Simulation summary

PbZnTe2 [P3m1] was studied in DFT-LDA, where its enthalpy of formation equals -0.1 eV/atom.
Within HSE, PbSnTe2 [P4/mmm] is found to have a theoretical Eg^dir of 0.346 eV.